Calculated properties

WMnCo2 (space group Cmcm, #63)
functional: r²SCAN
largest atom-resolved magnetic moment: 3.53 Bohr magnetons
magnetisation μ0M: 1.55 T
spin polarization ratio at the Fermi energy (absolute value): 59 %
E(lowest non-FM order) − E(FM): 63 meV per magnetic atom

AgSi2Te4 (space group P2/c, #13), treated as non-magnetic
functional: r²SCAN+rVV10
cell volume per atom: 31 Å³/atom

InGa2AlO6 (space group Pna21, #33)
functional: r²SCAN
cell volume per atom: 11 Å³/atom

GaRhF6 (space group P21/c, #14)
functional: r²SCAN
cell volume per atom: 12 Å³/atom

MgTa (space group Pmma, #51)
functional: r²SCAN
density: 8.56 g/cc
energy relative to competing phases: 62 meV atom⁻¹
cohesive energy: 4.78 eV atom⁻¹
N(EF): 0.77 per eV per atom

La2CoNi9 (space group Immm, #71)
functional: r²SCAN
net magnetization: 0.4 Bohr magnetons per atom

TcClF3 (space group P42/mnm)
functional: r²SCAN+rVV10
cell volume per atom: 18 Å³/atom

WSe5 (space group P21, #4)
functional: r²SCAN+rVV10
cell volume per atom: 25 Å³/atom